First-principles data

Crystal & Space group & System & Functional & Remark & Result \\
\hline
GeSi3 & P-4m2 & Li on Si's site, an ordered alloy, on the 2g site with 2 Si + 2 Ge neighbours at a mean 2.38 Å, in the growth that favours it most, with chemical potentials relative to the elements of -0.6 eV for Li and 0 eV for Si & r2SCAN with HSE06 band edges & not checked against measurements & defect formation energy at the valence band maximum (q = 0) 3.27 eV; defect formation energy at the valence band maximum (q = -1) 3.94 eV; defect formation energy at the valence band maximum (q = -2) 4.72 eV; defect formation energy E^f for a mid-gap Fermi level 3.27 eV \\
Y$_3$Al$_5$O$_{12}$ garnet & - & S at the O position ($\mathrm{S_{O}}$), in the growth that favours it most, with chemical potentials relative to the elements of 0 eV for S and -2.56 eV for O & r2SCAN with HSE06 band edges & the defect may not keep this charge in a larger cell; not checked against measurements & defect formation energy at the valence band maximum (q = -1) 9.21 eV \\
3C-carborundum & - & Ru at the C position ($\mathrm{Ru_{C}}$), in the growth that favours it most, with chemical potentials relative to the elements of -0.84 eV for Ru and -0.11 eV for C & r2SCAN with HSE06 band edges & not converged with the cell's size; an unsure finite-size correction; not checked against measurements & defect formation energy at the valence band maximum (q = +3) 4.60 eV \\
2H-moly disulfide & - & Fe at an interstitial site ($\mathrm{Fe_{i}}$), in the growth that favours it most, with chemical potentials relative to the elements of 0 eV for Fe & r2SCAN+rVV10 with HSE06 band edges & a lower state may be missing; not checked against measurements & defect formation energy at the valence band maximum (q = +2) 0.76 eV; defect formation energy at the valence band maximum (q = +1) 0.87 eV; defect formation energy at the valence band maximum (q = 0) 1.72 eV; defect formation energy at the valence band maximum (q = -1) 3.01 eV; defect formation energy at the valence band maximum (q = -2) 4.39 eV; defect formation energy E^f for a mid-gap Fermi level 1.61 eV \\
scandium aluminum nitride (ScAl$_7$N$_8$) & Cm, monoclinic & Ta at an interstitial site ($\mathrm{Ta_{i}}$), an ordered alloy, in the growth that favours it most, with chemical potentials relative to the elements of -0.43 eV for Ta & r2SCAN with HSE06 band edges & a lower state may be missing; the host itself is unstable; the chemical potentials are unsure; an unsure finite-size correction; not checked against measurements & defect formation energy at the valence band maximum (q = +4) -2.21 eV; defect formation energy at the valence band maximum (q = +3) -0.33 eV; defect formation energy E^f for a mid-gap Fermi level 7.69 eV \\
α-calcium difluoride & - & Si at the F position ($\mathrm{Si_{F}}$), with the pure elements as reservoirs & hybrid DFT (HSE06) & not checked against measurements & defect formation energy at the valence band maximum (q = -1) 19.41 eV; defect formation energy at the valence band maximum (q = -2) 27.25 eV; defect formation energy at the valence band maximum (q = -3) 35.35 eV \\
β-moly disilicide & - & Ni at an interstitial site ($\mathrm{Ni_{i}}$), in the growth that favours it most, with chemical potentials relative to the elements of -0.6 eV for Ni & r2SCAN with HSE06 band edges & an unsure finite-size correction; a lower state may be missing; not checked against measurements & defect formation energy at the valence band maximum (q = 0) 2.47 eV; defect formation energy at the valence band maximum (q = -2) 3.77 eV; defect formation energy E^f for a mid-gap Fermi level 2.47 eV \\
wurtzite gallium mononitride & - & Ru at the Ga position ($\mathrm{Ru_{Ga}}$), in the growth that favours it most, with chemical potentials relative to the elements of -0.79 eV for Ru and -0.27 eV for Ga & r2SCAN with HSE06 band edges & not checked against measurements & defect formation energy at the valence band maximum (q = +2) 2.02 eV; defect formation energy at the valence band maximum (q = +1) 2.73 eV; defect formation energy at the valence band maximum (q = -1) 8.42 eV; defect formation energy at the valence band maximum (q = -2) 12.26 eV; defect formation energy E^f for a mid-gap Fermi level 4.34 eV \\
cubic cadmium monosulfide & F$\bar{4}$3m, cubic & Ru at an interstitial site ($\mathrm{Ru_{i}}$), in the growth that favours it most, with chemical potentials relative to the elements of 0 eV for Ru & r2SCAN with HSE06 band edges & a lower state may be missing; an unsure finite-size correction; not checked against measurements & defect formation energy at the valence band maximum (q = +3) 0.65 eV \\
cubic strontium titanium trioxide & - & Mo at an interstitial site ($\mathrm{Mo_{i}}$), with the pure elements as reservoirs & hybrid DFT (HSE06) & a lower state may be missing; an unsure finite-size correction; a hybrid suits this metal reservoir poorly; not checked against measurements & defect formation energy at the valence band maximum (q = +6) -8.45 eV \\
hexagonal germanium(IV) oxide & - & Ga at the Ge position ($\mathrm{Ga_{Ge}}$), with the pure elements as reservoirs & hybrid DFT (HSE06) & not converged with the cell's size; not checked against measurements & defect formation energy at the valence band maximum (q = +3) -2.17 eV \\
red copper oxide (Cu$_2$O) & Pn$\bar{3}$m, cubic & Au at the Cu position ($\mathrm{Au_{Cu}}$), in the growth that favours it most, with chemical potentials relative to the elements of -0.17 eV for Au and 0 eV for Cu & r2SCAN with HSE06 band edges & not checked against measurements & defect formation energy at the valence band maximum (q = 0) 0.94 eV; defect formation energy E^f for a mid-gap Fermi level 0.94 eV \\
wurtzite indium mononitride & - & C at the In position ($\mathrm{C_{In}}$), with chemical potentials relative to the elements of 0 eV for C and 0 eV for In & r2SCAN with HSE06 band edges + a hydrogenic model with r2SCAN's band mass & an unsure finite-size correction; not checked against measurements & defect formation energy at the valence band maximum (q = 0) 3.23 eV \\
bixbyite dysprosium sesquioxide & - & Ta at an interstitial site ($\mathrm{Ta_{i}}$), in the growth that favours it most, with chemical potentials relative to the elements of 0 eV for Ta & r2SCAN with HSE06 band edges & a lower state may be missing; an unsure finite-size correction; the guest's 4f shell is frozen; not checked against measurements & defect formation energy at the valence band maximum (q = +5) -11.36 eV; defect formation energy at the valence band maximum (q = +4) -8.59 eV; defect formation energy at the valence band maximum (q = +3) -5.51 eV; defect formation energy E^f for a mid-gap Fermi level 2.27 eV \\
α-trisilicon tetranitride & - & Pb at the Si position ($\mathrm{Pb_{Si}}$), on the 6c site with 4 N neighbours at a mean 1.74 Å, in the growth that favours it most, with chemical potentials relative to the elements of 0 eV for Pb and -1.6 eV for Si & r2SCAN with HSE06 band edges & not converged with the cell's size; not checked against measurements & defect formation energy at the valence band maximum (q = 0) 5.47 eV; defect formation energy at the valence band maximum (q = -1) 9.28 eV; defect formation energy at the valence band maximum (q = -2) 12.10 eV; defect formation energy E^f for a mid-gap Fermi level 5.47 eV \\
gallium aluminum nitride (GaAl$_7$N$_8$) & Cm, monoclinic & Ni at the Al position ($\mathrm{Ni_{Al}}$), an ordered alloy, on the 2a site with 4 N neighbours at a mean 1.90 Å, in the growth that favours it most, with chemical potentials relative to the elements of -0.66 eV for Ni and -2.23 eV for Al & r2SCAN with HSE06 band edges & not checked against measurements & defect formation energy at the valence band maximum (q = +2) 2.66 eV; defect formation energy at the valence band maximum (q = +1) 2.73 eV; defect formation energy at the valence band maximum (q = 0) 3.41 eV; defect formation energy at the valence band maximum (q = -1) 5.96 eV; defect formation energy at the valence band maximum (q = -2) 10.68 eV; defect formation energy E^f for a mid-gap Fermi level 3.34 eV \\